{"formula": "AgWHf", "sg": "P4/nmm", "xc": "hybrid DFT (HSE06)", "formation energy [eV per atom]": -0.01}
{"formula": "Co4Al3", "sg": "I4/mmm", "xc": "DFT (r2SCAN)", "formation energy [eV per atom]": -0.27}
{"formula": "Ti2PdFe", "sg": "P4/mmm", "xc": "rMS-RPBEl", "remark": "doubtful: it includes the strain energy of another functional's geometry", "formation energy [eV per atom]": -0.41}
{"formula": "Os3Ba2O8", "sg": "C2/m", "xc": "DFT (LDA)", "remark": "doubtful: it includes the strain energy of another functional's geometry", "formation energy [eV per atom]": -1.96}
{"formula": "Zn4SSeTe2", "sg": "I-42m", "xc": "DFT-PBEsol", "formation energy [eV per atom]": -0.54}
{"formula": "TiMo3S2Se6", "sg": "P3m1", "xc": "rev-vdW-DF2", "formation energy [eV per atom]": -0.83}
{"formula": "CuBa2LiP2", "sg": "P-6m2", "xc": "PET-OMat-S (machine-learned potential)", "formation energy [eV per atom]": -0.81}
{"formula": "Zr4As3O", "sg": "Cmmm", "xc": "DFT-PBEsol", "formation energy [eV per atom]": -1.35}
{"formula": "MoCrTi2", "sg": "P4/mmm", "xc": "DFT (r2SCAN)", "formation energy [eV per atom]": 0.00}
{"formula": "Bi3InSe2Te4", "sg": "Imm2", "xc": "DFT (r2SCAN)", "formation energy [eV per atom]": -0.12}
{"formula": "In2CoIr", "sg": "P4/mmm", "xc": "MACE-MPA-0 (machine-learned potential)", "formation energy [eV per atom]": 0.04}
{"formula": "In2NiPd3Au2", "sg": "Amm2", "xc": "hybrid DFT (HSE06)", "remark": "doubtful: it includes the strain energy of another functional's geometry", "formation energy [eV per atom]": -0.39}